compound & system & theory & remark & result \\
\hline
Hf_Ge-doped rutile-type GeO$_{2}$ (P42/mnm) at 4.17% Ge-site occupancy (1.5×10^21 cm^-3) & neutral dopants arranged periodically, fixed undoped r2SCAN cell, without spin-orbit interaction & HSE06 on r2SCAN geometries & this method missed its lab check & computed change in the band gap on doping (between the host-like band edges) 0.219 eV \\
w-aluminium nitride & nearest-neighbor $\mathrm{O_{N}}$–$\mathrm{S_{N}}$ pair, ground-state configuration in each charge state & DD-r2SCAN & the pair may not be bound; its two charges lie on unlike sites or axes; not checked against measurements & transition level above valence band (+2/0) 4.94 eV; pressure coefficient of the transition level's height above the valence band (+2/0) 17 meV/GPa; pressure coefficient of the transition level's depth below the conduction band (+2/0) 27 meV/GPa \\